Simulation summary

Calculations on Ta2VN3 (Cm, No. 8) with PET-OMAD-S (machine-learned potential) yield a bulk modulus of 312 GPa.